DFT results

compound	space group	case	method	remark	result	observed
Al3GaAs4	I-42m	Zn substituting for Al (site 1 of 2), 1 out of 15	r2SCAN	-	theoretical widest gap near the Fermi level 1.767 eV; theoretical gap between filled and empty levels 0.000 eV	undoped Ga0.25Al0.75As (alloy, F-43m): band gap = 2.0 eV (300 K, indirect, Schottky barrier photoresponse)
CuIrMg3(0 1 0)	Cmcm	16.4-Å-thick slab	r2SCAN	-	mean distance to the nearest neighbour 2.641 Å; distance between the film's outermost nuclei 14.11 Å; shortest distance between two atoms 2.615 Å	-
3R-WSe2	-	-	MACE-MPA-0+D3(BJ) (machine-learned potential)	-	elastic constant C44 19.36 GPa; Poisson's ratio (Hill average) 0.230	-
YBa3Sb3	C2/c	Hf substituting for Y, 1 out of 4	HSE06	-	theoretical widest gap near the Fermi level 0.562 eV; theoretical gap between filled and empty levels 0.000 eV	-
Y2Ge3N4O3	-	film, in (100) orientation,, ~8 Å thick, indexed on the ordered crystal's axes, outermost N replaced by P	LDA	-	theoretical band gap 0.2 eV	-
ZrCuIn	F-43m	-	HLE17	-	density of states within about 0.4 eV of the Fermi level 0.304 states/eV per atom	-
Hf2Cu2Ga	P4/mbm	-	PBEsol	without LO-TO splitting	top optical phonon 250 cm⁻¹	-
Pt3V	P63/mmc	-	PBEsol	-	density of states within about 0.2 eV of the Fermi level 1.216 states/eV per atom; largest spin moment on one atom 0.000 μB; spin polarisation near the Fermi level 15.38 %	Pt3V (phase not stated): ordered moment = 1 μB (for V, 1.7 K, atomically ordered)
Fe4CoGa2	R-3m	Os substituting for Fe (next to 3 Co, 7 Fe and 4 Ga), 1 in 16	HSE06	-	density of states within about 0.4 eV of the Fermi level 0.317 states/eV per atom; spin polarisation near the Fermi level -30.19 %; largest spin moment on one atom 3.049 μB	-
rocksalt BaO	-	Si substituting for O, 3.7% Si doping	r2SCAN	-	lattice constant a 5.593 Å; mean distance from the doped site to its 6 nearest neighbours 3.058 Å; change in volume per atom 2.659 %	-
MgSr2S2I2	I4/mmm	-	r2SCAN	-	energy of formation -2.0 eV per atom	-
Ga10Zn2In3P15	P1	two widely spaced dopants	r2SCAN+D3(BJ)	doubtful	interaction energy of the pair (negative for attraction) 0.028 eV	-
Ga8Te3Se5	Cm	freestanding sheet, thickness 1 layer	r2SCAN-L	doubtful	electron affinity 3.9 eV	-
beta-FeSi2	-	Ni substituting for Si (site 2 of 2), 1 out of 16	vdW-DF2	doubtful: it includes the strain energy of another functional's geometry	substitution energy 1.0 eV	-
AgMgBa	I4/mmm	-	HSEsol	-	density of states within about 0.4 eV of the Fermi level 0.651 states/eV per atom	-
CoRu3TaTi3	P4mm	neutral vacant Ti site (site 3 of 3), pure-element reservoirs, 32-atom supercell	r2SCAN	doubtful	defect formation energy 4.1 eV	-